## Ba3Sc2TeO9 (P63mc), at 300 K
r2SCAN results
cubic forces at classical thermal displacements percent of harmonic: 15
four phonon percent of heat carrying phonons scattering: 18
tunnelling percent of conductivity: 24

## TeOF2 (#4), holes
r2SCAN with spin–orbit coupling results
highest power factor over relaxation time (300 K): 7.6 ×10¹⁰ W/(m K² s)
highest power factor over relaxation time (600 K): 12 ×10¹⁰ W/(m K² s)
highest power factor over relaxation time (900 K): 14 ×10¹⁰ W/(m K² s)

## Cd3SiO5 (#129), conduction electrons
HSE06 with spin–orbit coupling results
Seebeck coefficient at 900 K (doping 1e+18 per cm³): -480 μV/K
Seebeck coefficient at 900 K (doping 1e+19 per cm³): -286 μV/K
Seebeck coefficient at 900 K (doping 1e+20 per cm³): -116 μV/K

## tetragonal TlInTe2, at 300 K
r2SCAN+rVV10 results
frequency below which heat is carried (50%): 40 cm-1
frequency below which heat is carried (90%): 155 cm-1

## BaSrAg2S2F2 (#99), holes
r2SCAN with spin–orbit coupling results
highest power factor over relaxation time (300 K): 15 ×10¹⁰ W/(m K² s)
highest power factor over relaxation time (600 K): 26 ×10¹⁰ W/(m K² s)
highest power factor over relaxation time (900 K): 33 ×10¹⁰ W/(m K² s)

## rhombohedral perovskite CsGeBr3
r2SCAN and r2SCAN+rVV10 results
remark: signs depend on the cell's orientation
electrons' part of the Pockels coefficient (r51): -2.68 pm/V
electrons' part of the Pockels coefficient (r33): -4.44 pm/V
electrons' part of the Pockels coefficient (r22): 1.19 pm/V
electrons' part of the Pockels coefficient (r13): -2.62 pm/V

## Ag3VS4 (#215)
r2SCAN+rVV10 and r2SCAN results
strongest Raman line: 301 cm-1
strongest Raman line percent of area: 43
strongest Raman line efficiency: 2500 ×10⁻⁹ per cm per sr
total Raman efficiency: 5800 ×10⁻⁹ per cm per sr
mean electronic permittivity: 5.48

## Ag3Ga2AlSe6 (#82)
r2SCAN results
remark: signs depend on the cell's orientation
Pockels coefficient (r41): 3.73 pm/V
Pockels coefficient (r63): 3.36 pm/V
Pockels coefficient (r13): -0.42 pm/V
Pockels coefficient (r51): -0.41 pm/V

## SiO2 (#122)
r2SCAN results
band edge's slope at 300 K (valence edge at a fixed lattice): 0.70 meV/K
band edge's zero point shift (valence edge at a fixed lattice): 500 meV
band edge's shift at 300 K (valence edge at a fixed lattice): 632 meV

## BiO(IO3) (#29)
r2SCAN results
refractive indices for light polarised (along a): 2.352
refractive indices for light polarised (along b): 2.228
refractive indices for light polarised (along c): 2.350

## Y2Si4CN6 (#14)
r2SCAN results
remark: without LO-TO splitting
top optical phonon: 1019 cm-1

## Zn3BeTe4 (#215), conduction electrons
r2SCAN with spin–orbit coupling results
highest power factor over relaxation time (300 K): 14 ×10¹⁰ W/(m K² s)
highest power factor over relaxation time (600 K): 54 ×10¹⁰ W/(m K² s)
highest power factor over relaxation time (900 K): 110 ×10¹⁰ W/(m K² s)